DFT results

r2SCAN+D3(BJ) gives C8H20AsLiO4 in C2/c (under an applied pressure of 12 GPa) a net moment of 0.06 μB/atom.

HSE06 hybrid DFT gives Heusler MnCo2Sb in Fm-3m a net moment of 1.52 μB/atom.